Task: estimate the transition-state theory on optB88-vdW//r2SCAN+rVV10 result for the reaction OH* + EtOH → OEt* + H2O (EtOH = ethanol) on a-HfO2 with an OH site density of 6.7 sites/nm² (1.19 nm² supercell, gas pressure 10 Pa) (remark: r2SCAN+rVV10 missed its lab check on sticking probabilities; one patch of a glass that a learned potential made).
Answer: log10 of the net rate per site in s⁻¹, ignoring competing reactions (150 °C) 4.4, log10 of the net rate per site in s⁻¹, ignoring competing reactions (250 °C) 4.3, log10 of the net rate per site in s⁻¹, ignoring competing reactions (350 °C) 4.2 and log10 of the net rate per site in s⁻¹, ignoring competing reactions (450 °C) 3.9

Task: estimate the HSE06 ΔSCF on r2SCAN+rVV10 geometries result for a C atom (bonded to 3 H and N; one of 6 alike) of intact adsorbed SiH(NMe2)3 on InGaZnO4 (amorphous, 6.9 surface OH per nm²) (adsorbate coverage of 0.86 per nm²) (remark: not checked against measurements; one small patch, and a learned potential made the glass; the surface is metastable, as it has a lower form; at best metastable, as a reacted form is lower).
Answer: core-level C 1s binding-energy shift (relative to C bonded to 3 H and N in gaseous SiH(NMe2)3) -0.73 eV

Task: estimate the RPBE//r2SCAN+rVV10 result for the ligand transfer F* + GeCl4 → Cl* + GeFCl3, which hands Cl to a top Si atom (originally bonded to 3 O and 1 F) on α-cristobalite SiO2(101) with an F coverage of 4.9 nm⁻² (1.63 nm² surface cell) (remark: not checked against measurements).
Answer: adsorption energy before reaction (negative if bound) 0.26 eV, reaction energy (from the separated reactants to the separated products) 0.62 eV, reaction energy (from the separated reactants to the adsorbed products, before desorption) 0.80 eV and desorption energy of the gaseous product -0.18 eV

Task: estimate the harmonic transition-state theory on r2SCAN+rVV10//rev-vdW-DF2 result for the reaction Ru(PhEt)(chd)* + O* → Ru(cyclo[CH2CHCHCHCHCH])(PhEt)* + OH* on Ru(10-15) (PhEt: ethylbenzene, chd: 1,3-cyclohexadiene) (remark: the same calculation in rev-vdW-DF2 missed its lab check on barriers; the barrier may be far too high, as the path may not begin at the reactant's lowest pose).
Answer: log10 of the backward rate constant in s⁻¹ (300 °C, per site at unit coverages) -0.9